Task: estimate the HSE06 result for substitutional defect Ta_W in an unsupported 2H-WS₂ sheet one monolayer thick (remark: depends on the cell's size; such values missed their lab check).
Answer: transition level ε(+/0) measured from the VBM -0.25 eV, transition level ε(+/0) measured down from the CBM 2.61 eV and ε(+1/0) vs. vacuum -6.36 eV

Q: What does HSE06 give for boron at the aluminum position (B_Al) in alpha-aluminum(III) oxide (space group R3̄c, rhombohedral) (remark: the host's gap may be too narrow)?
A: The transition level ε(+/0) measured from the VBM is 0.93 eV, the transition level ε(+/0) measured down from the CBM is 7.18 eV, the transition level ε(0/2-) measured from the VBM is 6.98 eV and the transition level ε(0/2-) measured down from the CBM is 1.13 eV.

Q: What does r2SCAN with HSE06 band edges give for molybdenum at the yttrium position (Mo_Y) in rhombohedral yttrium oxide fluoride (space group R3̄m, rhombohedral) (remark: less sure for a partly filled d or f shell; the host's gap may be too narrow)?
A: The transition level ε(3+/2+) measured from the VBM is 2.04 eV, the transition level ε(3+/2+) measured down from the CBM is 4.59 eV, the transition level ε(2+/+) measured from the VBM is 2.68 eV, the transition level ε(2+/+) measured down from the CBM is 3.96 eV, the transition level ε(+/0) measured from the VBM is 4.44 eV and the transition level ε(+/0) measured down from the CBM is 2.20 eV.

Q: What does r2SCAN+rVV10 with HSE06 band edges + a hydrogenic model with r2SCAN's band mass give for interstitial aluminum (Alᵢ) in indium monoantimonide-I (remark: an unsure finite-size correction; a lower state may be missing; spin-orbit coupling matters here, and is left out; this method missed its lab check)?
A: The transition level ε(+/0) measured from the VBM is 0.36 eV and the transition level ε(+/0) measured down from the CBM is 0.00 eV.

Task: estimate the G₀W₀@r2SCAN + r2SCAN relaxation energies result for B on Mg's site in rutile MgF2 (space group P42/mnm) (remark: the host's gap may be too narrow; not converged with the cell's size; not checked against measurements).
Answer: transition level ε(0/-) measured from the VBM 10.06 eV

Task: estimate the DD-RSH-CAM result for interstitial tantalum (Taᵢ) in cubic yttrium sesquioxide (remark: a lower state may be missing; spin-orbit coupling matters here, and is left out; less sure for a partly filled d or f shell; the host's gap may be too wide; this method missed its lab check).
Answer: transition level ε(3+/2+) measured from the VBM 4.28 eV, transition level ε(3+/2+) measured down from the CBM 2.81 eV, transition level ε(2+/+) measured from the VBM 5.50 eV, transition level ε(2+/+) measured down from the CBM 1.58 eV, transition level ε(+/0) measured from the VBM 5.84 eV and transition level ε(+/0) measured down from the CBM 1.24 eV

Q: What does r2SCAN give for copper at the indium position (Cu_In) in cubic indium monophosphide (space group F4̄3m, cubic) (lowest-energy configuration for each charge state)?
A: The transition level ε(-/2-) measured from the VBM is 0.54 eV, the dε(-1/-2)/dP, referenced to the VBM is 5 meV/GPa and the d(EC − ET)/dp, -1/-2 level is 81 meV/GPa.

Q: What does r2SCAN with HSE06 band edges give for a substitutional calcium impurity (Ca_Ge) in diamond-cubic germanium (space group Fd3̄m, cubic) (remark: an unsure finite-size correction; spin-orbit coupling matters here, and is left out; not converged with the cell's size; this method missed its lab check)?
A: The transition level ε(0/2-) measured from the VBM is 0.23 eV and the transition level ε(0/2-) measured down from the CBM is 0.53 eV.

Q: What does HSE06 give for gold at the zirconium position (Au_Zr) in ordered Hf₀.₅Zr₀.₅O₂ (space group P2₁, monoclinic) (alloy with ordered site occupancies) (remark: spin-orbit coupling matters here, and is left out; less sure for a partly filled d or f shell; the host's gap may be too narrow)?
A: The transition level ε(-/2-) measured from the VBM is 2.96 eV, the transition level ε(-/2-) measured down from the CBM is 2.78 eV, the transition level ε(2-/3-) measured from the VBM is 3.48 eV and the transition level ε(2-/3-) measured down from the CBM is 2.27 eV.

Q: What does r2SCAN+rVV10 with spin–orbit coupling give for substitutional defect Ni_S in an unsupported 2H-MoS₂ sheet one monolayer thick (remark: such values missed their lab check)?
A: The transition level ε(+/0) measured from the VBM is -0.22 eV, the transition level ε(+/0) measured down from the CBM is 1.95 eV, the ε(+1/0) vs. vacuum is -6.35 eV, the transition level ε(0/-) measured from the VBM is 1.71 eV, the transition level ε(0/-) measured down from the CBM is 0.02 eV and the ε(0/-1) vs. vacuum is -4.41 eV.

Task: estimate the dielectric-dependent range-separated hybrid r2SCAN result for substitutional defect Bi_W in an unsupported 2H-WSe₂ sheet one monolayer thick (remark: such values missed their lab check).
Answer: transition level ε(+/0) measured from the VBM 0.43 eV, transition level ε(+/0) measured down from the CBM 2.15 eV, ε(+1/0) vs. vacuum -5.34 eV, transition level ε(0/-) measured from the VBM 1.32 eV, transition level ε(0/-) measured down from the CBM 1.26 eV and ε(0/-1) vs. vacuum -4.45 eV

Task: estimate the r2SCAN+rVV10 with spin–orbit coupling result for bismuth atom replacing tin in a free-standing 1T-SnS₂ monolayer (remark: such values missed their lab check).
Answer: transition level ε(2+/+) measured from the VBM -0.87 eV, transition level ε(2+/+) measured down from the CBM 2.83 eV, ε(+2/+1) vs. vacuum -7.98 eV, transition level ε(+/0) measured from the VBM 0.28 eV, transition level ε(+/0) measured down from the CBM 1.68 eV and ε(+1/0) vs. vacuum -6.83 eV